Simulation summary

compound; case; functional; result
(3-aminopropyl)triethoxysilane adsorbed on hydroxylated α-Al2O3(0001), with 15.3 bridging OH per nm²; molecular adsorption, coverage 0.73 nm⁻²; r²SCAN+rVV10; "closest H···N hydrogen-bonding contact, surface O-H as donor 1.82 Å; maximum change in C–O bond length upon adsorption 0.013 Å; maximum change in Si–O bond length upon adsorption 0.012 Å"
EtCOOH adsorbed on α-quartz SiO2(0001) with 9.7 geminal silanols per nm²; coverage 0.70 per nm², intact; r²SCAN+rVV10; "closest H···O hydrogen-bonding contact from adsorbate O-H to the acceptor O 1.65 Å; maximum change in C–O bond length upon adsorption -0.045 Å; maximum change in O–H bond length upon adsorption 0.032 Å"